DFT results

Task: estimate the r²SCAN result for hexagonal Ga2 Pt3 [#194].
Answer: PDOS(EF) of platinum 5d orbitals per eV per atom of Pt 0.095, PDOS(EF) of gallium 4s orbitals per eV per atom of Ga 0.028 and PDOS(EF) of gallium 4p orbitals per eV per atom of Ga 0.099

Task: estimate the r²SCAN result for orthorhombic Ca2 Ga1 Pd2 [#71].
Answer: PDOS(EF) of calcium 3d orbitals per eV per atom of Ca 0.27, PDOS(EF) of palladium 4d orbitals per eV per atom of Pd 0.16, PDOS(EF) of gallium 4s orbitals per eV per atom of Ga 0.040 and PDOS(EF) of gallium 4p orbitals per eV per atom of Ga 0.85

Task: estimate the r²SCAN result for tetragonal Mg2 Rh1 Si2 [#127].
Answer: PDOS(EF) of rhodium 4d orbitals per eV per atom of Rh 0.26 and PDOS(EF) of silicon 3p orbitals per eV per atom of Si 0.22

Task: estimate the r²SCAN result for orthorhombic Co1 Fe3 [#74].
Answer: PDOS(EF) of iron 3d orbitals per eV per atom of Fe 0.30 and PDOS(EF) of cobalt 3d orbitals per eV per atom of Co 0.17

Q: What does r²SCAN give for cubic Co6 Si1 Y12 [#204]?
A: The PDOS(EF) of yttrium 4d orbitals per eV per atom of Y is 0.49, the PDOS(EF) of cobalt 3d orbitals per eV per atom of Co is 0.42 and the PDOS(EF) of silicon 3p orbitals per eV per atom of Si is 0.10.

Task: estimate the r²SCAN result for monoclinic Mo1 Ni2 Rh6 [#12].
Answer: PDOS(EF) of molybdenum 4d orbitals per eV per atom of Mo 0.48, PDOS(EF) of nickel 3d orbitals per eV per atom of Ni 1.08 and PDOS(EF) of rhodium 4d orbitals per eV per atom of Rh 0.99

Q: What does r2SCAN+rVV10 give for monoclinic Bi2 La6 Sn1 Te3 [#12]?
A: The PDOS(EF) of tellurium 5s orbitals per eV per atom of Te is 0.003 and the PDOS(EF) of tellurium 5p orbitals per eV per atom of Te is 0.055.

Q: What does r²SCAN give for orthorhombic Ge1 Ir1 U1 [#62]?
A: The PDOS(EF) of uranium 6d orbitals per eV per atom of U is 0.22, the PDOS(EF) of uranium 5f orbitals per eV per atom of U is 0.81, the PDOS(EF) of iridium 5d orbitals per eV per atom of Ir is 0.20, the PDOS(EF) of germanium 4s orbitals per eV per atom of Ge is 0.012 and the PDOS(EF) of germanium 4p orbitals per eV per atom of Ge is 0.17.

Q: What does r²SCAN give for monoclinic Ag2 Au2 Cu3 [#12]?
A: The PDOS(EF) of copper 3d orbitals per eV per atom of Cu is 0.097, the PDOS(EF) of silver 4d orbitals per eV per atom of Ag is 0.046 and the PDOS(EF) of gold 5d orbitals per eV per atom of Au is 0.071.

Task: estimate the r²SCAN result for tetragonal Cr1 Ru2 V5 [#139].
Answer: PDOS(EF) of vanadium 3d orbitals per eV per atom of V 0.38, PDOS(EF) of chromium 3d orbitals per eV per atom of Cr 0.34 and PDOS(EF) of ruthenium 4d orbitals per eV per atom of Ru 0.18

Task: estimate the r²SCAN result for La2RuAgN [P4/mmm].
Answer: PDOS(EF) of lanthanum 5d orbitals per eV per atom of La 0.47, PDOS(EF) of lanthanum 4f orbitals per eV per atom of La 0.064, PDOS(EF) of ruthenium 4d orbitals per eV per atom of Ru 0.36, PDOS(EF) of silver 4d orbitals per eV per atom of Ag 0.037 and PDOS(EF) of nitrogen 2p orbitals per eV per atom of N 0.063

Task: estimate the r²SCAN result for monoclinic Ga3 Rh7 [#12].
Answer: PDOS(EF) of rhodium 4d orbitals per eV per atom of Rh 0.81, PDOS(EF) of gallium 4s orbitals per eV per atom of Ga 0.047 and PDOS(EF) of gallium 4p orbitals per eV per atom of Ga 0.10